Ba1 O2 Ta1 [No. 12] / HSE06 / calculated band gap: 0.00 eV
ordered Hg0.5Zn0.5S0.75Te0.25 [No. 160], under biaxial strain of -1% in the (11-20) plane / SOGGA / volume: 23.7 Å³ per atom
Sc1 Se3 Si1 [No. 162] / SCAN+rVV10 / formation energy: -1.19 eV per atom
Ag3 Al1 F8 [No. 21], uniaxial strain ∥ [100]: +1% / r2SCAN / lattice constant a: 5.620 Å / lattice constant b: 10.55 Å / lattice constant c: 6.254 Å / density: 4.502 g/cm³ / mean distance to the nearest neighbour: 1.948 Å / shortest distance from F to its first shell of neighbours: 1.790 Å
ordered Cd0.5Zn0.5S0.5Se0.5 [No. 160] / PBEsol / formation energy: -0.63 eV per atom
ordered ZrTe1.25S0.75 [No. 8] / TM (remark: doubtful: the average over energy may be far from the value at the Fermi level itself, and can even change the other way) / density of states within about 0.4 eV of the Fermi level: 0.221 states/eV per atom
ScTe2 [Immm] / MS-B86bl (remark: doubtful: it includes the strain energy of another functional's geometry) / formation energy: -1.03 eV per atom
Bi1 Cs1 Ge1 I6 [No. 149] / vdW-DF-C09 (remark: doubtful: it relaxed to a cell whose proportions differ from the given one's by over 8%; without LO-TO splitting) / highest zone-center phonon: 151 cm⁻¹
Ir7 Ni1 [No. 225] / PBEsol / volume: 13.8 Å³ per atom
Co1 In1 Pt6 [No. 123], under biaxial strain of +1% in the (001) plane / LDA (remark: not the ground state) / density of states within about 0.2 eV of the Fermi level: 1.263 states/eV per atom / spin polarisation near the Fermi level: -29.64 % / largest spin moment on one atom: 1.902 μB / energy relative to the unstrained cell: 2.273 meV/atom / mean in-plane stress, positive in tension: 2.356 GPa
Hf2TiTe6 [C2/m], -1% biaxial strain in the (100) plane / r2SCAN+D3(BJ) / volume: 30.1 Å³ per atom
Cr1 S1 [No. 194] / PBEsol+SOC / magnetic moment: 0.00 μB per atom
Cd3 Cl3 Sb1 [No. 6] / HSE06 / calculated band gap: 1.32 eV
F6 K1 Mn1 Rb1 [No. 216], AFM ↑↑↓↓ / Hartree-Fock / largest spin moment on one atom: 3.189 μB
Au3 Fe2 Ir2 Pt1 [No. 47], under biaxial strain of -0.8% in the (010) plane / PBEsol / longest distance from Au to its first shell of neighbours: 2.787 Å / strain normal to the (010) plane: 1.036 %
Ag3 Ba3 Ca1 Pd3 Sr2 [No. 5] / HSE06 / volume: 31.4 Å³ per atom